Calculated properties

When FePdRhGe (F-43m) is calculated with HISS, the theoretical energy gap is 0.00 eV.
We ran HSE06 on InGaBP<sub>3</sub> (P6<sub>3</sub>mc) (-2% biaxial strain in the (0001) plane) and found that its theoretical energy gap is 0.63 eV.
We ran DD-r²SCANH+SOC on BeMg3SeTeS2 (Cm) and found that its theoretical energy gap is 4.11 eV.
When ZrMoN (Pmn2<sub>1</sub>) (on the lattice of TiMoN) is calculated with HISS, the theoretical energy gap is 0.00 eV.
When GaAl<sub>2</sub>P<sub>3</sub> (P3m1) (-3.6% biaxial strain in the (0001) plane, other dimensions held) is calculated with DD-RSH-CAM, the theoretical energy gap is 1.97 eV.
When Ca2SSe (P4/mmm) (+1.5% biaxial strain in the (001) plane) is calculated with HSE06, the theoretical energy gap is 3.26 eV.
When Sb<sub>2</sub>Se<sub>2</sub>Te (R-3m) is calculated with r²SCANh, the theoretical energy gap is 0.66 eV.
We ran r2SCAN on Eu<sub>2</sub>Mg<sub>4</sub>AgAu (Amm2) and found that its theoretical energy gap is 0.00 eV.
When InAl<sub>2</sub>N<sub>3</sub> (Cc) is calculated with HISS, the theoretical energy gap is 4.02 eV.
We ran HSE06 on half-Heusler NbRuSb (F-43m) and found that its theoretical energy gap is 1.04 eV.
We ran GW (G0W0@HSE06) on Zn2GaBiO6 (R3) and found that its theoretical energy gap is 2.32 eV.
We ran ωB97X on ordered Cs<sub>2</sub>S<sub>0.5</sub>Se<sub>0.5</sub> (R-3m) and found that its theoretical energy gap is 6.56 eV.